ωB97M-V/SMD//B3LYP-D4 run on the first transition state in the aqueous cleavage of the Si-C bond of Si(OH)3-CH2Si(OH)3 (a cluster model of SiC or SiCO) by HF2⁻, 3 further explicit waters, etchant at 1 mol/L, associative path; at this point: Si-F forms finished: Si–C(leaving group) Wiberg bond index = 0.76, IAO charge on the central Si atom = 1.82 e, intrinsic atomic orbital (IAO) charge of the departing carbon = -1.19 e, WBI(Si–F, forming) = 0.19
ωB97M-V/SMD//B3LYP-D4 run on third transition state in the aqueous cleavage of the Si-C bond of SiF3-CH2NH2 (a cluster model of a low-k film, as made or after a plasma) by HF, 3 further explicit waters, etchant at 1 mol/L, associative path; at this point: Si-C breaks and H transfer finished: Si–C(leaving group) Wiberg bond index = 0.26, IAO charge on the central Si atom = 2.00 e, intrinsic atomic orbital (IAO) charge of the departing carbon = -0.58 e
ωB97M-V/SMD//B3LYP-D4 run on intermediate in the aqueous cleavage of the Si-C bond of SiF3-CH=CH2 (a cluster model of a low-k film, as made or after a plasma) by HF, 3 further explicit waters, etchant at 1 mol/L, associative path; at this point: adduct finished: Si–C(leaving group) Wiberg bond index = 0.76, IAO charge on the central Si atom = 1.94 e, intrinsic atomic orbital (IAO) charge of the departing carbon = -0.63 e
ωB97M-V/SMD//B3LYP-D4 run on third transition state in the aqueous cleavage of the Si-C bond of SiF3-CH3 (a cluster model of a low-k organosilicate) by water, 6 further explicit waters, in pure water, associative path; at this point: Si-C breaks and H transfer finished: Si–C(leaving group) Wiberg bond index = 0.42, IAO charge on the central Si atom = 1.99 e, intrinsic atomic orbital (IAO) charge of the departing carbon = -0.87 e
ωB97M-V/SMD//B3LYP-D4 run on first transition state in the aqueous cleavage of the Si-C bond of Si(OH)3-CH2Si(OH)3 (a cluster model of SiC or SiCO) by water, 3 further explicit waters, in pure water, associative path; at this point: Si-O forms and 2 H transfers finished: Si–C(leaving group) Wiberg bond index = 0.71, IAO charge on the central Si atom = 1.78 e, intrinsic atomic orbital (IAO) charge of the departing carbon = -1.18 e, WBI(Si–O, forming) = 0.51
ωB97M-V/SMD//B3LYP-D4 run on first transition state in the aqueous oxidation of the Si-C bond of Si(OH)F2-CH2SiH3 (a cluster model of SiC or SiCO) by HO2⁻, 3 further explicit waters, etchant at 1 mol/L, multistep oxidation; at this point: Si-O forms finished: Si–C(leaving group) Wiberg bond index = 0.79, IAO charge on the central Si atom = 1.91 e, intrinsic atomic orbital (IAO) charge of the departing carbon = -1.14 e, WBI(Si–O, forming) = 0.14